Calculated properties

We ran rigid-ion Morse (force field) on MgZnO2 (space group P4/mmm) and found that its shear modulus (Hill average) is 106.4 GPa, its Young's modulus (Hill average) is 266.1 GPa, its energy of mixing from ZnO and MgO in the Fm-3m structure is 3.407 meV/atom, its Poisson's ratio (Hill average) is 0.251, its longitudinal speed of sound in a polycrystal is 7.669 km/s and its transverse speed of sound in a polycrystal is 4.423 km/s.